Simulation summary

Task: estimate the harmonic transition-state theory on RPBE//rev-vdW-DF2 result for CHOH* → CH* + OH* on Mo(111).
Answer: log10 of the forward rate constant in s⁻¹ (200 °C) 11.1, log10 of the forward rate constant in s⁻¹ (300 °C) 11.5, log10 of the forward rate constant in s⁻¹ (400 °C) 11.8 and log10 of the backward rate constant in s⁻¹ (300 °C, per site at unit coverages) -3.6